| Compound | Space group | System | Theory | Remark | Result | experiment |
|---|---|---|---|---|---|---|
| La2NiSb | Pnma | (010) surface, 6.7 Å film | HSE06 | - | work function 3.14 eV | - |
| CN3Ti3V | R3m | - | HSEsol | - | DOS within ~0.2 eV of EF 0.315 states/eV per atom | - |
| Ba2Li3N4Ta(001) surface | C2/c | 14.4 Å film | PBEsol | - | ionisation energy 3.08 eV | - |
| AsIn2Ti5 | Fmmm | - | r2SCAN+rVV10 | - | DOS within ~0.4 eV of EF 0.768 states/eV per atom | - |
| AuBaSn(11-20) surface | P-6m2 | 7.3 Å film | SG4 | - | DOS within ~0.2 eV of EF 0.674 states/eV per atom | - |
| AlIr2Mo(110) surface | P4/mmm | 8.0 Å film | WC | doubtful: it includes the strain energy of another functional's geometry | specific surface energy 3.01 J/m2 | - |
| BaPZn(110) surface | C2/m | 11.7 Å film | BEEF-vdW | doubtful: it includes the strain energy of another functional's geometry | specific surface energy 0.74 J/m2 | - |
| zinc aluminate spinel | Fd-3m | Rh_Al, 1 in 8 | r2SCAN | - | substitution energy 6.11 eV | - |
| ZnTa2O6 | P42/mnm | - | TASK | - | calculated largest Eg near the Fermi energy 4.028 eV; calculated E_LUMO − E_HOMO 4.028 eV | ZnTa2O6 (Pbcn): band gap 4.36 eV |
| AsBaNiPV | C2221 | - | SOGGA | doubtful: it includes the strain energy of another functional's geometry | ΔH_mix relative to BaVNiP2 (I-4m2) and BaVNiAs2 (I-4m2) 2.777 meV/atom | - |
| ICl (iodine monochloride) | Cm | I_Cl^× (1-fold site), 32-atom cell | HSE06+D3(BJ) | - | calculated largest Eg near the Fermi energy 2.469 eV; calculated E_LUMO − E_HOMO 2.469 eV | - |
| Al4AsGa2N5 | Cm | V_N^× (site 3 of 5), 24-atom cell, from the pure elements | PBEsol | - | defect formation enthalpy ΔHf 2.18 eV | - |
| HfPdNiAl | P-6m2 | (11-20) surface, 6.2 Å film | HISS | - | work function 4.40 eV | - |
| AsAuKNaO4 | I-4 | - | HSE06 | - | calculated E_gap 1.86 eV | - |
| Cu2ZnSiS3Te | Cm | (010) surface, 11.3 Å film | WC | doubtful: it includes the strain energy of another functional's geometry | specific surface energy 0.49 J/m2 | - |
| MgNbPt2 | P4/mmm | Nb_Mg^×, 32-atom cell | HSE06 | - | DOS within ~0.4 eV of EF 0.414 states/eV per atom | - |
| AlGa5InSb7 | Cm | V_Ga^× (site 3 of 5), 28-atom cell, from the pure elements | r2SCAN | doubtful | defect formation enthalpy ΔHf 2.42 eV | - |
| C2GaMgV4(11-20) surface | P-6m2 | 5.8 Å film | r2SCAN | - | specific surface energy 2.64 J/m2 | - |
| CuInPd4 | C2/m | Pt_Pd (next to 2 Cu, 3 In and 7 Pd), 1 in 24 | HSE06 | - | DOS within ~0.4 eV of EF 0.287 states/eV per atom | - |
| SSe7Ta2W2 | Pm | Cu_i^×, 24-atom cell | r2SCAN+rVV10 | - | largest displacement of a host atom 0.123 Å | - |
| MoPd4(10-11) surface | R-3m | 9.5 Å film | r2SCAN+D3(BJ)-ATM | - | work function 4.68 eV | - |
| Ag3Al5 | P2/m | V_Al^× (next to 5 Ag and 7 Al), 32-atom cell | r2SCAN | - | mean outward relaxation of the nearest neighbours around the defect -0.022 Å; largest displacement of a host atom 0.088 Å | - |
| Ca2P3Rh7Sc | I-4m2 | V_P^× (5-fold site), 26-atom cell, from the pure elements | HSE06 | doubtful: it includes the strain energy of another functional's geometry | defect formation enthalpy ΔHf 4.35 eV | - |
| RhCo2Al4 | R-3m | (11-20) surface, 10.2 Å film | r2SCAN | - | specific surface energy 2.01 J/m2 | - |
| Al2Au2BaMg | P-3m1 | - | r2SCAN+D4 | - | DOS within ~0.2 eV of EF 0.389 states/eV per atom | - |
| CoInNi2Sb | P-6m2 | Ni_Sb^×, 30-atom cell, from the pure elements | r2SCAN | doubtful: the cells may be in different spin or electronic states, so their differences needn't come from the stated change | defect formation enthalpy ΔHf 0.97 eV | - |
| TaW8Zr3 | P3m1 | - | r2SCAN | - | V/N 18.2 Å³/atom | - |
| CoIr3(11-20) surface | R-3m | 5.4 Å film | PBEsol | - | work function 5.01 eV | - |
| AgCuSn | I4/mmm | - | PBEsol | - | DOS within ~0.2 eV of EF 0.320 states/eV per atom; arithmetic mean of the Voigt and Reuss shear moduli 19.46 GPa; VRH-averaged elastic modulus E 54.47 GPa; elastic constant C11 122.9 GPa; elastic constant C12 54.51 GPa; elastic constant C13 78.23 GPa | - |
| Ge2LaPd | - | film with its surfaces parallel to the (001) planes, about 9 Å thick, with Lu for the outermost La | OFR2 | - | work function 4.28 eV | - |
| AlCa2O4 | I4/mmm | Cd_Al, 1 in 5 | r2SCAN+SOC | - | substitution energy 7.83 eV | - |
| S3Se3TeZn7 | Cm | - | HSE06 | doubtful: it includes the strain energy of another functional's geometry | ΔH_mix relative to Zn7S3Te4 (Imm2) and Zn7S3Se4 (Imm2) 5.941 meV/atom | - |